DFT results

Calculations on the TiSi2(131) surface step SiHI2(ad) → SiHI(ad) + I(ad) (Strukturbericht C54, Si/Ti-terminated, cell edges a < b < c) with rev-vdW-DF2 (remark: not checked against measurements) yield a Δ_rE for separately adsorbed species of -0.76 eV.
With rev-vdW-DF2, we obtain for the reaction SiH3CH3* → CH3* + SiH3* on Si-terminated TaSi2(10-12) whose surface already holds 3.9 N(CH3)2 per nm² (1.53 nm² cell) (remark: not checked against measurements; an adsorbed state may be short-lived; the surface itself rearranges; the layer rearranges into a higher form than its reference, and a lower one may exist) a Δ_rE for separately adsorbed species of 0.04 eV.
Calculations on the etch step (*Ge)2(*GeH)Ge(OH) + H2O(g) + NH3(g) → (*Ge)2Ge(OH)2 + *GeH2 + NH3(g) (H2O breaking the Ge-Ge dimer bond, with NH3 as the proton's relay) on dimerized Ge(100)-(2×1) with one terminal Ge-H bond per dimer atom (1.28 nm² cell) with rev-vdW-DF2//r2SCAN+rVV10 (remark: not checked against measurements; other bonds change too) yield an energy of reaction for infinitely separated reactants and products of -0.16 eV, an E(adsorbed products) − E(separated reactants) of -0.65 eV and a desorption energy E_des of the volatile product of 0.49 eV.
With RPBE//rev-vdW-DF2, we obtain for the surface reaction CH2CHCH2(ads) + O(ads) → CH2CCH2(ads) + OH(ads) on Pt(111) (remark: not checked against measurements) a Δ_rE for separately adsorbed species of 0.21 eV.
Calculations on CH3CH2OH(ads) → CH3CHOH(ads) + H(ads) on Ir(111) at a CO precoverage of 7.8 nm⁻² (1.03 nm² cell) with r2SCAN+rVV10//rev-vdW-DF2 (remark: not checked against measurements; the layer rearranges into a higher form than its reference, and a lower one may exist) yield a Δ_rE for separately adsorbed species of 0.02 eV.
With rev-vdW-DF2 on r2SCAN+rVV10 geometries, we obtain for the reaction Ge-O + HBr → Ge-Br + H-O of one molecule with one Ge-O bond in amorphous GeO2 (mean over 3 typical bonds) (remark: the same calculation in r2SCAN+rVV10 missed its lab check on reaction energies; a learned potential made the glass; at some sites the attacked bond doesn't fully break) a ΔE_rxn (vs. free molecule + empty glass, negative = favourable) of 0.35 eV.
With r2SCAN+rVV10//rev-vdW-DF2, we obtain for the reaction CHCHNH* → CHCHN* + H* on Al-terminated Ni2Al3(10-11) (remark: not checked against measurements) a Δ_rE for separately adsorbed species of 0.02 eV.
Calculations on the surface reaction SiH3I_ads → SiH3_ads + I_ads on CoSi2(110), Co/Si termination with RPBE//rev-vdW-DF2 (remark: not checked against measurements) yield a Δ_rE for separately adsorbed species of -0.43 eV.